Computed values

CuSi$_2$N$_3$ (Cmc2$_1$), (110) slab, thickness t = 4.7 Å / HSE06 / CBM depth below vacuum: 2.19 eV